Computed values

LDA (VWN) predicts that SrPbTe2 (space group P-31m) (remark: doubtful: it includes the strain energy of another functional's geometry) has a mixing energy relative to SrTe and PbTe in the P63/mmc structure of 0.395 meV/atom.